Simulation summary

1. Ti5Ge2Si [Fmmm, orthorhombic], Bi at the Si position, 1 in 4: r2SCAN ΔE_sub 0.92 eV
2. B20 nickel monosilicide, Zn at the Si position, 1 in 16: rMS-RPBEl (remark: doubtful: it includes the strain energy of another functional's geometry) ΔE_sub -0.67 eV
3. BaV2P2 (barium vanadium phosphide) [I4/mmm, tetragonal], As at the P position, 1 in 10: PET-OMAD-S (machine-learned potential) ΔE_sub 0.51 eV
4. Al2Ga2PAs3 [Amm2, orthorhombic], In at the Al position (next to 2 As and 2 P), 1 in 8: SevenNet-l3i5 (machine-learned potential) ΔE_sub 0.64 eV
5. palladium pyrophosphate (Pd2P2O7) [C2/c, monoclinic], Cu at the Pd position (site 2 of 2), 1 in 8: r2SCAN ΔE_sub -1.00 eV
6. CaCuSb (calcium copper antimonide) [P63/mmc, hexagonal], Te at the Sb position, 1 in 8: PET-MAD-S 1.6 (machine-learned potential) ΔE_sub -0.44 eV
7. MnWN2 (manganese tungsten nitride) [P63/mmc, hexagonal], Mo at the W position, 1 in 8: AM05 (remark: doubtful: it includes the strain energy of another functional's geometry) ΔE_sub -0.23 eV
8. MgNi2In [P4/mmm], Li substituting for Mg, 1 in 8: HSE06 (remark: doubtful: it relaxed to a cell whose proportions differ from the given one's by over 8%) ΔE_sub 0.48 eV
9. D022 niobium trialuminide, Fe at the Al position (site 2 of 2), 1 in 27: SCAN+rVV10 (remark: doubtful: it includes the strain energy of another functional's geometry) ΔE_sub 0.89 eV
10. Cu3Au-type Pt3Ti, Ir at the Pt position, 1 in 24: HSE06 ΔE_sub 0.08 eV
11. ZnGeO3 [Pnma], In substituting for Ge, 1 in 8: r2SCAN+D3(BJ)-ATM ΔE_sub 2.49 eV
12. Ba3SrNb2O9 [P-3m1], Hf substituting for Nb, 1 in 4: r2SCAN (remark: doubtful) ΔE_sub 0.91 eV